Q: What does r2SCAN on HSE06 geometries give for a molybdenum dopant on a zinc site (MoZn) in wurtzite zinc oxide (charge +3, spin 1/2, about Cs symmetry, nucleus: Mo with 5 O at 1.79 to 2.16 Å, part of the defect and with the most spin) (remark: transition-metal guests' couplings missed their lab check; the orbital term is left out, and may be large)?
A: The isotropic ⁹⁵Mo hyperfine coupling a is 83.9 MHz and the anisotropic ⁹⁵Mo hyperfine constant b (A∥ = a + 2b) is 31.6 MHz.